K2As3 (space group Fddd) was studied in r²SCAN, where its volume equals 31.9 Å³ per atom. PbZn7Al16O32 (space group P-43m, cubic) was studied in r²SCAN, where its volume equals 9.7 Å³ per atom. Within r²SCAN, CaLa2Pd2 (space group R-3, rhombohedral) is found to have a volume of 27.5 Å³ per atom. BaLa27As26 (space group Pm-3m, cubic) was studied in r2SCAN+rVV10, where its volume equals 26.1 Å³ per atom. Within r²SCAN, BaLa9Al2N8 (space group P4mm, tetragonal) is found to have a volume of 20.7 Å³ per atom. Sc3V11C12 (space group P-1) was studied in r²SCAN, where its volume equals 10.4 Å³ per atom. Within r2SCAN+rVV10, Hf15Te16 (space group I4mm) is found to have a volume of 25.7 Å³ per atom. Within HSE06, Sr8Zn15PdO24 (space group Pmm2, orthorhombic) (ISPIN = 1) is found to have a volume of 12.4 Å³ per atom. Within r2SCAN+U, Cu5ZnGe5O14(CO4) (space group P1, triclinic) is found to have a volume of 16.2 Å³ per atom. Within r²SCAN, Ni3Ga2Te2 (space group R-3m, rhombohedral) is found to have a volume of 17.6 Å³ per atom. Ti8MoC6Sb2 (space group Cm, monoclinic) was studied in r²SCAN, where its volume equals 13.5 Å³ per atom. Within HSE06, MgTiN2 (space group Fd-3m, cubic) is found to have a volume of 9.7 Å³ per atom.